Task: estimate the binary-encounter-Bethe (BEB) theory on Hartree-Fock orbitals with an ωB97M-V threshold result for gaseous ZnEt2(NCMe) (name: (acetonitrile)diethylzinc) (remark: not checked against measurements).
Answer: maximum total electron-impact ionization cross section 20.7 Å² and electron energy E_max at peak ionization cross section 76 eV